Computed values

compound  system  functional  closest O-Mo approach [angstrom]  q_Bader(O solute) [e]  segregation-induced normal expansion of the grain boundary, relative to the undecorated boundary [angstrom]
O-doped Σ13 (431)[-111] symmetric tilt grain boundary of bcc Mo  at interstitial sites, 0.99 atoms nm⁻² of solute  r2SCAN meta-GGA  2.07  -1.24  0.05